Simulation summary

trigonal ZrNb3Al2C2 (space group P3m1)
functional: DFT-PBEsol
density of states N(E) averaged over approximately EF ± 0.2 eV: 0.390 states/eV per atom